Calculated properties

Q: What does transition-state theory on rev-vdW-DF2//r²SCAN+rVV10 (no better than guessing on published processes) give for the initial uptake of (2,4-dimethylpentadienyl)(ethylcyclopentadienyl)ruthenium after the inhibitor pyridine (100 Pa; a layer with a one-molecule gap in each cell wherever it stays) on pristine TiN(100) compared to amorphous Si3N4 bearing NH2 (4.3 nm⁻²) and NH (4.3 nm⁻²) (at 10 Pa precursor) (remark: this method missed its lab check on sticking probabilities; first steps on ideal surfaces, not a film's selectivity; one patch of a glass that a learned potential made; the limits are for a further step that takes 1 s or no time; the slab has a lower form; this approach missed its lab check on selectivity; uptake on Si3N4 may be too low; uptake on TiN(100) may be too low)?
A: The lower limit of log10 of the uptake rate on TiN(100) over that on Si3N4 (150 °C) is -64.4 and the upper limit of log10 of the uptake rate on TiN(100) over that on Si3N4 (150 °C) is -57.1.